r²SCAN on HSE06 geometries predicts that the N-Mg pair (N_O–Mg_In) in cubic In2O3 (charge +1, spin 1/2, on the In site with 6 O at a mean 2.19 Å, about C1 symmetry, nucleus: In with 5 O at 2.16 to 2.20 Å and 1 N at 2.27 Å, 2.27 Å from the atom with the most spin) (remark: the isotropic part lacks core polarization) has a Fermi contact hyperfine parameter a of ¹¹⁵In of -135 MHz and an axial hyperfine parameter b for indium-115 (with A∥ = a + 2b) of 3.12 MHz.